Within PBEsol, cubic MgScCu2 (space group Fm-3m, No. 225) is found to have an incompressibility of 89 GPa. Within PET-OMAD-S (machine-learned potential), monoclinic YTlS2 (space group C2/m, No. 12) is found to have an incompressibility of 50 GPa. Within PBEsol, TlAsSe2 (space group R3m) is found to have an incompressibility of 46 GPa. Within HSE06, orthorhombic Nb3V2Cr (space group Cmmm, No. 65) is found to have an incompressibility of 197 GPa. Within PET-MAD-S 1.6+D3(BJ) (machine-learned potential), Mg3PI3 (space group Pm) is found to have an incompressibility of 22 GPa. cubic sodium monosulfide was studied in PBEsol, where its incompressibility equals 32 GPa. As measured, it has a bulk modulus of 49.4 GPa (antifluorite). trigonal HfTiSnO6 (space group P312, No. 149) was studied in PBEsol, where its incompressibility equals 203 GPa. Within HSE06, Ba5N2S2 (space group C2/m) is found to have an incompressibility of 40 GPa.